Q: What does optB86b-vdW give for V6Pd2CuAu in Amm2 (under uniaxial strain of -2% in the [001] direction)?
A: The D(E) averaged from about 0.2 eV below to about 0.2 eV above EF is 0.879 states/eV per atom.

Task: estimate the PET-OMat-S (machine-learned potential) result for ordered NaTaSe0.5S1.5 in P3m1.
Answer: bulk modulus 77 GPa

Q: What does PBEsol give for Sr3P2 in P-3m1?
A: The Voigt–Reuss–Hill shear modulus is 18.70 GPa, the Young's modulus E in the Hill approximation is 48.35 GPa, the C11 is 74.87 GPa, the C12 is 34.46 GPa and the C13 is 32.57 GPa.

Task: estimate the r2SCAN result for MgCdPd3Si in R3m (under uniaxial strain of +1.6% in the [1-100] direction).
Answer: D(E) averaged from about 0.2 eV below to about 0.2 eV above EF 0.201 states/eV per atom, E_strained − E_unstrained 1.889 meV atom⁻¹ and tension-positive uniaxial stress 2.295 GPa